First-principles data

| Formula | Symmetry | Case | Functional | Remark | Result |
|---|---|---|---|---|---|
| NaKPH | No. 156 | (11-20) facet, d_slab = 9.9 Å | TM | - | valence band maximum below the vacuum level 3.07 eV |
| indium bismuth telluride In5Bi2Te | No. 42 | neutral indium vacancy defect (v_In) (next to 4 In and 1 Te), 32-atom supercell, referenced to the pure elements | HSE | doubtful: it includes the strain energy of another functional's geometry | defect formation enthalpy ΔHf 0.28 eV |